hydroxylated (-111) surface of monoclinic HfO2 with 2.3 terminal OH/nm² and 2.3 bridging OH/nm², band of the torsion of OH bonded to Hf (mixed with the motion of the slab's own bonds; one mode per cell) at the reacting site before the step O-H* + Si(nPr)Cl3 → O-Si(nPr)Cl2* + HCl, in-plane cell area of 1.3 nm² by r2SCAN+rVV10 (remark: such values missed their lab check in r2SCAN+rVV10; less sure, as it couples to atoms that were held) => harmonic vibrational wavenumber ν̃ 552 1/cm
α-cristobalite SiO2(101) with 4.9 single silanols per nm², reaction Ga-O-H* + Sn(NMe2)4 → Ga-O-Sn(NMe2)3* + HNMe2 (next cycle's ligand exchange; following O-H* + GaMe3 → O-GaMe2* + CH4 and then O-GaMe2* + H2O → O-GaMe(OH)* + CH4 and then O-GaMe(OH)* + H2O → O-Ga(OH)2* + CH4; the grafted Ga is bonded to one O and one OH of the surface), 1.63 nm² cell by r2SCAN+rVV10 (remark: the starting surface has a lower form) => highest occupied level of the slab relative to the vacuum level before the reaction -7.76 eV, lowest unoccupied eigenvalue of the slab prior to the step (E_vac = 0) -1.70 eV, change in outward electric dipole moment per cell on forming the activated complex from the unreacted surface 0.88 e Å